Task: estimate the r2SCAN result for an isolated In solute atom in η-AuSn₄ in Ccce, no. 68 (remark: it replaces Sn).
Answer: solution energy at the solubility limit 0.02 eV and solute relaxation volume -1.1 Å³ per solute atom

Q: What does r2SCAN give for an isolated W solute atom in fluorite-type PtSn₂ (remark: it replaces Pt)?
A: The solution energy at the solubility limit is 1.62 eV, the solute relaxation volume is -4.8 Å³ per solute atom and the strongest solute–vacancy binding energy among neighboring sites is -0.64 eV.

Task: estimate the r2SCAN+rVV10 result for an isolated Cu solute atom in TaIrTe₄ (tantalum iridium telluride) in Pmn2₁, no. 31 (remark: it replaces Ir).
Answer: solution energy at the solubility limit 1.03 eV and solute relaxation volume -0.8 Å³ per solute atom

Q: What does r2SCAN give for a dilute Rh solute in τ-MnAl in P4/mmm (remark: it replaces Mn)?
A: The solution energy at the solubility limit is 0.49 eV, the solute relaxation volume is 0.0 Å³ per solute atom and the magnetic moment m of the solute is 0.2 Bohr magnetons.

Q: What does r2SCAN+rVV10 give for an isolated Al solute atom in stannite-type Cu₂HgSnTe₄ (remark: it replaces Sn)?
A: The solution energy at the solubility limit is 0.00 eV and the solute relaxation volume is -14.8 Å³ per solute atom.

Q: What does r2SCAN give for an isolated Co solute atom in BaNi₉As₅ in P6₃/mmc, no. 194 (remark: it replaces Ni)?
A: The solution energy at the solubility limit is 0.14 eV, the solute relaxation volume is -0.4 Å³ per solute atom and the magnetic moment m of the solute is 0.9 Bohr magnetons.

Q: What does r2SCAN give for an isolated As solute atom in Mn5Si3-type Zr₅Si₃ (remark: it replaces Si)?
A: The solution energy at the solubility limit is -0.07 eV and the solute relaxation volume is 0.3 Å³ per solute atom.

Task: estimate the r2SCAN result for an isolated Cu solute atom in HfB₁₂ (hafnium dodecaboride) in Fm3̄m, no. 225 (remark: it replaces Hf).
Answer: solution energy at the solubility limit 1.54 eV and solute relaxation volume 0.9 Å³ per solute atom